First-principles data

Nb5Te4 [I4/m], Na substituting for Nb (12-fold site), 1 in 15 by DFT (PBEsol) -> substitution energy 2.17 eV
CsRbNb2N4 [F-43m, no. 216] by BEEF-vdW -> bulk modulus 94 GPa
cesium hexafluorotitanate (Cs2TiF6) [Fm-3m, no. 225], (110) surface, 6.4-Å-thick slab by HSE06 hybrid DFT -> computed band gap 7.38 eV
(11-20) La3Bi2Te surface [P-3m1, no. 164], 9.2-Å-thick slab by r2SCAN meta-GGA -> mean distance to the nearest neighbour 3.217 Å, distance between the film's outermost nuclei 7.290 Å, shortest distance between two atoms 3.149 Å
Nb2Ru, (001) surface slab, ca. 10 Å thick by HISS -> density of states within about 0.2 eV of the Fermi level 1.206 states/eV per atom
MgPb3Sn2Se6 [P3m1, no. 156], neutral Pb(Se) (site 6 of 6), supercell size: 36 atoms by DFT (PBEsol) (remark: doubtful) -> net spin moment of the cell 0.158 μB, largest spin moment on one atom 0.029 μB
(110) LaYRuPd surface [F-43m, no. 216], 7.4-Å-thick slab by vdW-DF3-opt1 -> computed band gap 0.00 eV
BaGa2Se4 [Cccm, no. 66], P(Se) (site 1 of 2), substituted fraction x = 1/16 by MACE-MPA-0 (machine-learned potential) -> substitution energy 1.79 eV
(100) NiCu surface [Pnma, no. 62], 10.5-Å-thick slab by DFT (PBEsol) -> computed band gap 0.00 eV
Co4Ga3Ge [P4/mmm, no. 123] by DFT (PBEsol) -> transverse speed of sound in a polycrystal 2.598 km/s, elastic Debye temperature 384.6 K
Ti3TaCo8 [R3m, no. 160] by r2SCAN meta-GGA (remark: doubtful) -> density of states within about 0.4 eV of the Fermi level 1.158 states/eV per atom, spin polarisation near the Fermi level -18.48 %, largest spin moment on one atom 1.517 μB
PdNi2Si2 [P4/mbm], neutral Pd-on-Ni antisite, 30-atom cell by r2SCAN meta-GGA -> density of states within about 0.4 eV of the Fermi level 0.162 states/eV per atom
Nb4AlB [P4/mcc, no. 124] by DFT (PBEsol) -> energy of formation -0.37 eV per atom
C11b Cr2Al [I4/mmm, no. 139], Be(Al), 20% Be doping by r2SCAN meta-GGA -> lattice constant a 2.922 Å, lattice constant c 8.469 Å, mean distance from the doped site to its 14 nearest neighbours 2.675 Å, change in volume per atom -2.454 %
Ga2BP3 [P3m1, no. 156], neutral Va(B) (site 2 of 2), supercell size: 48 atoms by DD-r2SCANH -> largest spin moment on one atom 0.139 μB
Ca2In2S5 [P-3m1] by DFT-LDA -> hole mass (harmonic mean over directions) 0.599 m_e
LaNiBi [F-43m], (110) surface, 4.7 Å film by DFT (PBEsol) -> electron affinity 2.69 eV
Ti4TaN4 [I4/m, no. 87] by HSE06 hybrid DFT -> density of states within about 0.2 eV of the Fermi level 0.293 states/eV per atom
(110) ordered Zr0.5Ti0.5O2 surface [I4_1md, no. 109], 4.7-Å-thick slab by r2SCAN+rVV10 -> surface energy 1.20 J/m²
ZnSnO3 [Pnc2] by DFT-LDA -> mean electron mass 0.18 electron masses
Zn7S6Se [R3m, no. 160], neutral Va(Zn) (site 2 of 7), supercell size: 42 atoms by r2SCAN meta-GGA (remark: doubtful: the moment doesn't fit the electron count, so bands are partly filled on this k-mesh) -> net spin moment of the cell 0.995 μB, largest spin moment on one atom 0.183 μB
CrAlF6 [P-31c, no. 163], In(Al), substituted fraction x = 1/6 by r2SCAN meta-GGA -> substitution energy 4.54 eV
(110) Nb2VMo surface [F-43m, no. 216], 4.5-Å-thick slab by HSE06 hybrid DFT -> work function 4.46 eV
Tl2PtCl4Br2 [I4/mmm, no. 139], Sb(Pt), substituted fraction x = 1/4 by PET-OMat-S (machine-learned potential) -> substitution energy -0.84 eV
(11-20) Pt3Ni4 surface [R3m, no. 160], 4.0-Å-thick slab by r2SCAN meta-GGA -> net moment 0.80 μB per atom
Rb2RhF6 [P-3m1, no. 164] by r2SCAN meta-GGA -> net moment 0.11 μB per atom
(100) NbNi2Al5 surface [I4/mmm, no. 139], 5.9-Å-thick slab by DFT (PBEsol) -> work function 4.46 eV
SrNiF4, (010) surface slab, ~7 Å thick, indexed on the ordered crystal's axes, outermost F replaced by Cl by HSE12s -> net moment 0.33 μB per atom
SrCaAuO2Cl [P2/m, no. 10] by DFT-LDA (remark: doubtful: it includes the strain energy of another functional's geometry) -> energy of mixing from Ca2AuO2Cl and Sr2AuO2Cl in the R-3m structure 9.342 meV/atom
SnSe2 [R-3m], sheet, 1 layer by r2SCAN meta-GGA -> electron affinity 5.18 eV [experiment: SnSe2 (P-3m1): electron affinity 5.18 eV (n-type)]
(110) CaYRh2 surface [P4/mmm, no. 123], 9.5-Å-thick slab by HSE03 -> work function 3.24 eV
Ti4AgC3 [P6_3/mmc, no. 194] by HSE06 hybrid DFT -> elastic constant C33 303.3 GPa, elastic constant C44 48.97 GPa, Poisson's ratio (Hill average) 0.268